Simulation summary

* RuNi4Si10 [C2/m], Pt substituting for Ni (site 2 of 2), 1 in 12: HSE06 energy of substitution -0.40 eV
* Sc6P2As3Sb [#2], tellurium-on-arsenic substitution (Te_{As}) (site 1 of 2), 1 in every 9 substituted: LDA (remark: doubtful: it includes the strain energy of another functional's geometry) energy of substitution 0.40 eV
* TaTi3Si2Ge2 [Pmm2], Zr substituting for Ta, 1 in 4: PET-OMAD-S (machine-learned potential) energy of substitution -0.69 eV
* NiGa5 [#140], manganese-on-nickel substitution (Mn_{Ni}), 1 in every 4 substituted: MACE-MPA-0 (machine-learned potential) energy of substitution 0.39 eV
* Rh3CuAl2 [#123], tin-on-aluminum substitution (Sn_{Al}), 1 in every 8 substituted: OFR2 (remark: doubtful: it includes the strain energy of another functional's geometry) energy of substitution 1.48 eV
* Sn3Ge3Si2 [Pm], In substituting for Sn (next to 3 Ge and 1 Sn), 1 in 12: HSE06 (remark: doubtful: it includes the strain energy of another functional's geometry) energy of substitution 0.46 eV
* Cd3Hg2Zn2S7 [#8], aluminum-on-mercury substitution (Al_{Hg}) (site 1 of 2), 1 in every 6 substituted: PBEsol energy of substitution -1.59 eV
* TiTaCo3Cu [#160], scandium-on-titanium substitution (Sc_{Ti}), 1 in every 4 substituted: r2SCAN+rVV10 energy of substitution 0.14 eV
* Ba3Pt7Ga2 [#12], gold-on-platinum substitution (Au_{Pt}) (6-fold site), 1 in every 21 substituted: rev-vdW-DF2 (remark: doubtful: it includes the strain energy of another functional's geometry) energy of substitution 0.13 eV
* K2HfTaO6 [#225], lanthanum-on-potassium substitution (La_{K}), 1 in every 8 substituted: LDA (remark: doubtful: it includes the strain energy of another functional's geometry) energy of substitution -8.13 eV
* Ir2Si [#62], platinum-on-iridium substitution (Pt_{Ir}) (site 1 of 2), 1 in every 16 substituted: PBEsol energy of substitution -0.01 eV
* normal spinel MgAl2O4, strontium-on-magnesium substitution (Sr_{Mg}), 1 in every 8 substituted: PET-OMat-S+D3(BJ) (machine-learned potential) energy of substitution 1.89 eV